At the rev-vdW-DF2 level, MoF6 adsorbed on Mo(110) precovered with 14.3 Zn per nm² (1.12 nm² cell) shows a d_min(F–Zn), adsorbate F to surface Zn of 2.04 angstrom and a longest Mo-F bond length in the adsorbate of 2.02 angstrom. At the r²SCAN+rVV10 level, atomic F adsorbed on fluorinated wurtzite ZnO(0001), with 5.6 bridging F per nm² (coverage 0.92 per nm²) (remark: the program warned about an electronic state; a self-trapped state could be lower; the gap nearly closes, so it's sensitive to the cell and method; the slab has an unscreened polarization field) shows a d_min(F_ads-Zn_surf) of 2.10 angstrom. At the rev-vdW-DF2 level, F adatom on Ru(0001) already carrying 13.8 Zn atoms/nm² (1.02 nm² surface supercell) (remark: the surface itself rearranges) shows a d_min(F–Zn), adsorbate F to surface Zn of 1.97 angstrom.